According to r2SCAN ΔSCF on HSE06 geometries, an O atom (bonded to 2 Al at 1.74 to 1.76 Å with an angle of 112°; 3.4 Å from the defect's centre; 4.8 Å into the amorphous Al2O3 from the other interface) at an O vacancy (charge 0; 5.1 Å into the amorphous Al2O3 from the interface) in a stack of amorphous Al₂O₃ capped with amorphous HfO₂ (remark: atoms' shifts narrowly missed their lab check; one small model of the interface) has a change in the same atom's O 1s binding energy on introducing the defect of -0.05 eV.

At the LAK on r2SCAN geometries level, an O atom (bonded to 1 Ga and 2 Zn at 1.81 to 2.00 Å) in amorphous Ga-Zn oxide (Ga:Zn = 1:1) (defect-free, quenched sample 6) (remark: such values missed their lab check; a learned potential made the glass) shows a ¹⁷O quadrupolar coupling constant C_Q of -2.40 MHz.

According to r2SCAN, Mg-site Cu (Cu_{Mg}) in rocksalt magnesium monoxide (overall spin moment 1 μB when the defect charge is 0, 0 μB when it is -1) (remark: such barriers missed their lab check, and real ones can be far lower) has a classical activation energy for electron capture at charge 0, from the CC diagram of 0.34 eV, a Marcus electron-capture barrier, q = 0 of 0.32 eV and a Marcus hole-capture barrier, q = -1 of 0.63 eV.

At the r2SCAN+rVV10 level, layered hexagonal AlN co-doped with 2.08 cat% Li and 4.17 cat% Ti, held flat (zero pressure, one Al₄₅Ti₂LiN₄₈ SQS) (remark: not checked against measurements) shows an energy difference from the wurtzite phase, E − E_wurtzite of 168.3 meV per formula unit.